DFT results

1. tungsten manganese boride (W2MnB2) (P4/mbm): r²SCAN electric field gradient V_zz at W -3.62 ×10²¹ V/m², tungsten electric field gradient (EFG) asymmetry parameter 0.94, electric field gradient V_zz at Mn -2.47 ×10²¹ V/m², manganese electric field gradient (EFG) asymmetry parameter 0.00, unsigned quadrupole coupling constant (QCC) of Mn 19.7 MHz, Mn NQR frequency ν_NQR (highest line) 5.91 MHz
2. C10H11BrN4 (P-1): r2SCAN+rVV10 electric field gradient V_zz at Br 67.9 ×10²¹ V/m², bromine electric field gradient (EFG) asymmetry parameter 0.04, unsigned quadrupole coupling constant (QCC) of Br 507 MHz, Br NQR frequency ν_NQR (highest line) 253 MHz